Computed values

adsorbed CH₃OH on Ru(0001) bearing 1.3 preadsorbed 2,3-dimethylbutadiene (dmbd) molecules per nm², 1.59 nm² cell, dmbd: 2,3-dimethylbutadiene by rev-vdW-DF2 → shortest interfacial O–Ru bond, adsorbate O to surface Ru 2.29 Å, r(C–H) within the adsorbate 1.10 Å, r(C–O) within the adsorbate 1.45 Å, r(O–H) within the adsorbate 0.98 Å